compound; case; functional; remark; Gibbs energy of the second transition state relative to the separated reactants (Si-O forms, 25 °C) [kJ/mol]; Gibbs energy of the third transition state relative to the separated reactants (3 H transfers, 25 °C) [kJ/mol]
the aqueous cleavage of the Si-N bond of SiF3-NHCH3 (a cluster model of SiCN) by F⁻; 3 further explicit waters, etchant at 1 mol/L, associative path; ωB97M-V/SMD//B3LYP-D4; "this method missed its lab check; in ωB97M-V/SMD it lies below a neighboring minimum, so is no barrier from that side"; 10.4; 9.9